Calculated properties

- amorphous ternary oxide containing indium and zinc in a mole ratio of 1 to 3, O atom (bonded to 4 Zn; 3.86 Å from the defect) at an O vacancy (charge +2; the missing O was bonded to 2 In and 2 Zn; nearest metals In at 1.6 Å, Zn at 2.8 Å, In at 2.8 Å, Zn at 3.2 Å and Zn at 3.2 Å): r2SCAN meta-GGA (remark: not checked against measurements; a learned potential made the glass; includes a lasting rearrangement of the glass; without the cell's charged background, about 0.2 eV higher per unit of positive charge; with the core hole its sign may differ) O 1s BE shift (initial state only) vs. mean O BE of the defect-free film 0.08 eV, O 1s BE shift (initial state only, same atom, defective minus pristine) 0.34 eV